[HSE06 on r²SCAN geometries] amorphous InGaZnO4 (cooled at 270 K/ps), O atom (bonded to 2 In and 1 Zn; 3.08 Å from the defect) at an O vacancy holding two H (charge 0; as two H on metals; the missing O was bonded to 3 Zn; nearest metals Zn at 1.6 Å, Zn at 2.1 Å, Zn at 2.3 Å, Zn at 3.1 Å and In at 3.7 Å) (remark: such values missed their lab check; a learned potential made the glass): ¹⁷O quadrupolar coupling constant C_Q = 3.71 MHz
[r²SCAN] amorphous mixed oxide of indium, gallium and zinc in the atomic proportions 4:1:1, O atom (bonded to 2 In and 2 Ga; 3.51 Å from the defect) at interstitial H (charge +1; as a hydroxyl; nearest metals In at 2.7 Å, In at 2.7 Å, In at 2.8 Å, In at 3.0 Å and In at 3.1 Å) (remark: such values missed their lab check; a learned potential made the glass; the structure isn't a minimum in HSE06; includes a lasting rearrangement of the glass): ¹⁷O quadrupolar coupling constant C_Q = -1.87 MHz, asymmetry η_Q of the quadrupole coupling tensor = 0.57
[r²SCAN with semicore states] non-crystalline Ga-Zn oxide of metal composition Ga:Zn = 2:1, O atom (bonded to 2 Ga and 1 Zn at 1.84 to 1.93 Å), undefected host, quenched structure no. 1 (remark: such values missed their lab check; a learned potential made the glass): ¹⁷O quadrupolar coupling constant C_Q = 5.41 MHz
[r²SCAN] amorphous mixed oxide of indium, gallium and zinc in the atomic proportions 2:1:1, O atom (bonded to 2 In and 2 Zn; to 2 In and 1 Zn without the defect; 2.94 Å from the defect) at an O vacancy (charge 0; the missing O was bonded to 2 In and 1 Ga; nearest metals Ga at 1.6 Å, In at 1.9 Å, In at 2.6 Å, Zn at 2.7 Å and Zn at 2.9 Å) (remark: such values missed their lab check; a learned potential made the glass): ¹⁷O quadrupolar coupling constant C_Q = 3.01 MHz, asymmetry η_Q of the quadrupole coupling tensor = 0.49
[HSE06 on r²SCAN geometries] amorphous mixed oxide of indium, gallium and zinc in the atomic proportions 5:1:3, O atom (bonded to 1 In, 1 Ga and 1 Zn at 1.84 to 2.18 Å), undefected host, quenched structure no. 4 (remark: such values missed their lab check; a learned potential made the glass): ¹⁷O quadrupolar coupling constant C_Q = 5.67 MHz
[LAK on r²SCAN geometries] non-crystalline Ga-Zn oxide of metal composition Ga:Zn = 1:1, O atom (bonded to 2 Ga at 1.78 Å), undefected host, quenched structure no. 1 (remark: such values missed their lab check; a learned potential made the glass): ¹⁷O quadrupolar coupling constant C_Q = -4.66 MHz
[LAK on r²SCAN geometries] non-crystalline In-Zn oxide of metal composition In:Zn = 1:3, O atom (bonded to 4 Zn at 1.98 to 2.10 Å), undefected host, quenched structure no. 2 (remark: such values missed their lab check; a learned potential made the glass): ¹⁷O quadrupolar coupling constant C_Q = 4.89 MHz
[r²SCAN] amorphous mixed oxide of indium, gallium and zinc in the atomic proportions 4:2:3, O atom (bonded to 4 Zn; 3.87 Å from the defect) at interstitial H (charge -1; as a hydroxyl; nearest metals Zn at 2.4 Å, Ga at 2.5 Å, Zn at 3.0 Å, In at 3.2 Å and Ga at 3.3 Å) (remark: such values missed their lab check; a learned potential made the glass; it may ionize in a larger cell; metals trap two of the electrons, and in HSE06 such forms are almost never as stable as charge +1; includes a lasting rearrangement of the glass): ¹⁷O quadrupolar coupling constant C_Q = 1.56 MHz, asymmetry η_Q of the quadrupole coupling tensor = 0.59
[LAK on r²SCAN geometries] amorphous mixed oxide of indium, gallium and zinc in the atomic proportions 3:1:2, O atom (bonded to 1 In and 2 Zn; 2.31 Å from the defect) at interstitial H (charge -1; as a hydroxyl; nearest metals Zn at 2.4 Å, Zn at 2.4 Å, Zn at 2.6 Å, In at 2.6 Å and In at 2.7 Å) (remark: such values missed their lab check; a learned potential made the glass; it may ionize in a larger cell; metals trap two of the electrons, and in HSE06 such forms are almost never as stable as charge +1): ¹⁷O quadrupolar coupling constant C_Q = 4.27 MHz
[r²SCAN] amorphous mixed oxide of indium, gallium and zinc in the atomic proportions 5:1:6, O atom (neighbours Zn at 1.89 Å (which has 4 O), Zn at 1.91 Å (4 O), Zn at 2.07 Å (3 O), In at 2.21 Å (7 O); 2.88 Å from the defect) at an O vacancy (charge 0; the missing O was bonded to 1 In and 3 Zn; nearest metals In at 1.5 Å, Zn at 1.5 Å, Zn at 2.4 Å, Zn at 2.9 Å and In at 3.5 Å) (remark: such values missed their lab check; a learned potential made the glass; it may ionize in a larger cell; the sign means little, as η is near 1): ¹⁷O quadrupolar coupling constant C_Q = 2.51 MHz, asymmetry η_Q of the quadrupole coupling tensor = 0.93
[r²SCAN] non-crystalline In-Ga oxide of metal composition In:Ga = 1:1, O atom (bonded to 1 In and 2 Ga at 1.82 to 2.11 Å), undefected host, quenched structure no. 1 (remark: such values missed their lab check; a learned potential made the glass): ¹⁷O quadrupolar coupling constant C_Q = 6.31 MHz, asymmetry η_Q of the quadrupole coupling tensor = 0.29
[r²SCAN] non-crystalline In-Ga oxide of metal composition In:Ga = 1:5, O atom (bonded to 3 Ga; 2.62 Å from the defect) at an O vacancy holding two H (charge 0; as two H on metals; the missing O was bonded to 3 Ga; nearest metals Ga at 2.0 Å, Ga at 2.0 Å, Ga at 2.5 Å, Ga at 3.2 Å and Ga at 3.6 Å) (remark: such values missed their lab check; a learned potential made the glass; the sign means little, as η is near 1): ¹⁷O quadrupolar coupling constant C_Q = 3.80 MHz, asymmetry η_Q of the quadrupole coupling tensor = 0.95
[HSE06 on r²SCAN geometries] non-crystalline Ga-Zn oxide of metal composition Ga:Zn = 1:2, O atom (bonded to 1 Ga and 3 Zn; 3.69 Å from the defect) at interstitial H (charge +1; as a hydroxyl; nearest metals Zn at 2.5 Å, Zn at 2.5 Å, Zn at 2.5 Å, Zn at 2.9 Å and Ga at 2.9 Å) (remark: such values missed their lab check; a learned potential made the glass): ¹⁷O quadrupolar coupling constant C_Q = 3.47 MHz
[r²SCAN with semicore states] amorphous mixed oxide of indium, gallium and zinc in the atomic proportions 3:1:1, O atom (bonded to 1 Ga and 2 Zn at 1.79 to 1.94 Å) (the lower in coupling of 2 such), undefected host, quenched structure no. 4 (remark: such values missed their lab check; a learned potential made the glass): ¹⁷O quadrupolar coupling constant C_Q = 4.50 MHz
[r²SCAN] amorphous In-Ga-Zn oxide (In:Ga:Zn = 1:4:1), O atom (bonded to 1 In, 1 Ga and 2 Zn; 3.59 Å from the defect) at an O vacancy holding one H (charge -1; as H on metal; the missing O was bonded to 1 In and 2 Ga; nearest metals Ga at 1.4 Å, In at 1.9 Å, Ga at 2.1 Å, In at 3.4 Å and Ga at 3.5 Å) (remark: such values missed their lab check; a learned potential made the glass; metals trap two of the electrons, and in HSE06 such forms are almost never as stable as charge +1): ¹⁷O quadrupolar coupling constant C_Q = -3.44 MHz, asymmetry η_Q of the quadrupole coupling tensor = 0.26
[HSE06 on r²SCAN geometries] non-crystalline In-Zn oxide of metal composition In:Zn = 1:1, O atom (bonded to 3 In and 1 Zn; 3.30 Å from the defect) at interstitial H (charge +1; as a hydroxyl; nearest metals In at 2.5 Å, In at 2.7 Å, In at 2.7 Å, Zn at 2.8 Å and Zn at 2.9 Å) (remark: such values missed their lab check; a learned potential made the glass; includes a lasting rearrangement of the glass): ¹⁷O quadrupolar coupling constant C_Q = -2.23 MHz